First-principles data

With r²SCAN, we obtain for P63mc ZnO containing 2.6×10²¹ cm⁻³ of Ca_Zn substitutional defects (6.25% of Zn sites) (periodic array of neutral dopants, at the undoped r2SCAN lattice, site symmetry 3m) (remark: not checked against measurements) an average distance from Ca to its nearest neighbors of 2.159 Å, a smallest interatomic separation between Ca and its nearest neighbors (NN) of 2.147 Å, a largest distance from Ca to a nearest neighbor of 2.196 Å, a Ca off-center displacement of 0.06 Å and a mean radius R_1 of the replaced atom's first coordination shell in the dopant-free host of 1.973 Å.